Calculated properties

amorphous indium gallium oxide with an atomic In:Ga ratio of 1:2, H atom (of a hydroxyl; nearest O at 0.971 and 2.37 Å; its O has Ga at 1.96 Å (which has 5 O), In at 2.23 Å (6 O)) at interstitial H (charge +1; as a hydroxyl; nearest metals Ga at 2.5 Å, Ga at 2.7 Å, Ga at 2.7 Å, In at 2.7 Å and Ga at 3.3 Å); LAK on r2SCAN geometries (remark: such values missed their lab check, which had only other elements; a learned potential made the glass); C_Q(²H): 0.281 MHz; asymmetry parameter η of the electric field gradient tensor: 0.06
non-crystalline In–Ga–Zn oxide with [In]:[Ga]:[Zn] = 4:1:1, H atom (of a hydroxyl; nearest O at 0.980 and 1.73 Å; its O has In at 2.11 Å (which has 6 O), In at 2.29 Å (6 O), In at 2.38 Å (6 O)) at interstitial H (charge +1; as a hydroxyl; nearest metals In at 2.4 Å, In at 2.6 Å, In at 2.7 Å, Ga at 2.8 Å and Ga at 2.8 Å); LAK on r2SCAN geometries (remark: such values missed their lab check, which had only other elements; a learned potential made the glass; includes a lasting rearrangement of the glass); C_Q(²H): 0.240 MHz; asymmetry parameter η of the electric field gradient tensor: 0.08
amorphous In-Ga-Zn oxide (In:Ga:Zn = 2:1:3), H atom (neighbours Zn at 1.67 Å (which has 3 O), Ga at 1.81 Å (4 O); nearest O at 2.37 and 2.53 Å) at interstitial H (charge -1; as H on metal; nearest metals Zn at 1.7 Å, Ga at 1.8 Å, In at 2.6 Å, Ga at 3.0 Å and Zn at 3.0 Å); LAK on r2SCAN geometries (remark: such values missed their lab check, which had only other elements; a learned potential made the glass; usually not the lowest form at this charge); C_Q(²H): 0.072 MHz; asymmetry parameter η of the electric field gradient tensor: 0.05
amorphous indium zinc oxide with an atomic In:Zn ratio of 5:1, H atom (neighbours In at 1.75 Å (which has 4 O), In at 2.21 Å (4 O); nearest O at 2.79 and 2.85 Å) at an O vacancy holding one H (charge -1; as H on metal; the missing O was bonded to 4 In; nearest metals In at 1.9 Å, In at 2.0 Å, In at 2.3 Å, In at 2.9 Å and Zn at 3.7 Å); HSE06 on r2SCAN geometries (remark: such values missed their lab check, which had only other elements; a learned potential made the glass; it may ionize in a larger cell; metals trap two of the electrons, and in HSE06 such forms are almost never as stable as charge +1); C_Q(²H): 0.053 MHz; asymmetry parameter η of the electric field gradient tensor: 0.31